DFT results

With a mean-field microkinetic model on rev-vdW-DF2 (worse than guessing on published processes), we obtain for thermally activated ALD of Ru on ruthenium (0001) with a RuCl4 half-cycle followed by the AlH3(N(CH3)3) half-cycle (doses: 10 Pa for 2 s then 100 Pa for 10 s, with 5 s purges) (remark: this model missed its lab check; saturation is unsure, as dense layers rebuild the surface; the film may be impure; by-products leave only because the model's crowding weakens their binding) a lowest temperature of the ALD window (scanned from 50 to 400 °C) of 75 °C and a highest temperature of the ALD window (scanned from 50 to 400 °C) of 75 °C.

Calculations on Ir thermal ALD on Ir(211) with Ir(acac)(CO)2 as the precursor and HCOOH as the co-reactant (doses: 10 Pa for 2 s then 100 Pa for 10 s, with 5 s purges, acac: acetylacetonate) with a mean-field microkinetic model on r2SCAN+rVV10//rev-vdW-DF2 (worse than guessing on published processes) (remark: this model missed its lab check; every site acts as a step edge in the model; the precursor already loosens a ligand as it lands; the model has no sink for the precursor's carbon, so any that stays limits growth) yield a lowest temperature of the ALD window (scanned from 50 to 400 °C) of 350 °C.

With a mean-field microkinetic model on RPBE//rev-vdW-DF2 (worse than guessing on published processes), we obtain for plasma-free ALD of Rh on Rh(111) (step 1: Rh(C5H5)(CO)2, step 2: O2, step 3: H2) (doses: 10 Pa for 2 s then 100 Pa for 10 s then 100 Pa for 10 s, with 5 s purges) (remark: this model missed its lab check; the model has no sink for the precursor's carbon, so any that stays limits growth) a lowest temperature of the ALD window (scanned from 50 to 400 °C) of 225 °C.

With a mean-field microkinetic model on optB88-vdW//rev-vdW-DF2 (worse than guessing on published processes), we obtain for thermal ALD cycle Mo(CH2CHCH2)4/purge/O2/purge/H2/purge for Mo growth on Mo(110) (doses: 10 Pa for 2 s then 100 Pa for 10 s then 100 Pa for 10 s, with 5 s purges) (remark: this model missed its lab check; the precursor already loosens a ligand as it lands; the model has no sink for the precursor's carbon, so any that stays limits growth; saturation is unsure, as dense layers rebuild the surface) a lowest temperature of the ALD window (scanned from 50 to 400 °C) of 350 °C.

Calculations on a thermal ALD recipe for PtSi (pulse order: PtCl2(CO)2, Si2H6) on PtSi(011) with Si surface termination (b < a < c cell) (doses: 10 Pa for 2 s then 100 Pa for 10 s, with 5 s purges) with a mean-field microkinetic model on rev-vdW-DF2 (worse than guessing on published processes) (remark: this model missed its lab check; growth from the precursor alone may be false; the model has no sink for the precursor's carbon, so any that stays limits growth; some by-products' volatility is assumed; saturation is unsure, as dense layers rebuild the surface; a dose's limit may be the assumed depth at some temperatures) yield a lowest temperature of the ALD window (scanned from 50 to 400 °C) of 300 °C.

With a mean-field microkinetic model on RPBE//rev-vdW-DF2 (worse than guessing on published processes), we obtain for the Rh(CH2CHCH2)3/purge/SiH3N(CH3)2/purge sequence for thermal RhSi ALD on MnP-structured RhSi(011) with Si termination (cell axes b < a < c) (doses: 10 Pa for 2 s then 100 Pa for 10 s, with 5 s purges) (remark: this model missed its lab check; growth from the precursor alone may be false; the precursor already loosens a ligand as it lands; the model has no sink for the precursor's carbon, so any that stays limits growth) a lowest temperature of the ALD window (scanned from 50 to 400 °C) of 150 °C.